First-principles data

Formula, Symmetry, Functional, V/N [Å3/atom]
In2GaPSb2, I-4m2, DFT (LDA), 28.7
CaGaP, P4/nmm, r2SCAN+rVV10, 23.1
CsPbO6I, P312, PBE0+SOC, 19.3
SnPb2Se3, P-3m1, DFT (PBEsol), 27.7